With r2SCAN+rVV10 shifted to the HSE06 gap, we obtain for ordered CdSe0.25S0.75 in Pmn2_1 a theoretical blueshift of the absorption onset from the bandgap of 0.04 eV, an energy at which direct absorption first reaches 10 per micrometre of 3.39 eV, a direct contribution to the absorption coefficient at 589 nm of 1.5 per μm and an ideal solar conversion efficiency of a 0.5 micron thick PV cell without phonon-assisted absorption of 20.6 %. With r2SCAN shifted to the HSE06 gap+SOC, we obtain for K6U5O15(AsO4)2 in P2_1/c a n(0) of 1.82, an ε∞ of 3.31, a refractive index n (λ = 589 nm) of 1.86, a long-wavelength Δn of 0.072, a double refraction for 589 nm light of 0.051 and a V-number of 25. With r2SCAN+rVV10, we obtain for BaSrPtAl in R3m an intraband plasma frequency of 2.84 eV, a vF,rms of 4.05 ×10⁵ m/s, a λ × ρ0 of 28.8 ×10⁻¹⁶ Ω m², a smallest intraband plasma frequency of 1.82 eV, a maximum plasma frequency of 3.23 eV and a ρλ product along the best axis of 22.9 ×10⁻¹⁶ Ω m². With r2SCAN, we obtain for the 193Ir Mössbauer spectrum of Ni2Ru3Ir6 in P-1 a mean isomer shift δ with respect to metallic iridium of 0.64 mm/s.